First-principles data

dried amorphous SiO2 with strained, exposed Si sites and 1.4 free OH/nm², band of the rock of CH3 bonded to Si (mixed with the antisymmetric Si-C stretch of CH3 bonded to Si; the 2nd highest in wavenumber of 3 such; 2 modes per cell) at the reacting site after the step O-H* + SiMe3(NMe2) → O-SiMe3* + HNMe2, 1.5 nm² surface cell; r2SCAN+rVV10 (remark: one small patch, and a learned potential made the glass; the product may have lower forms); share of the named motion in the band 67 %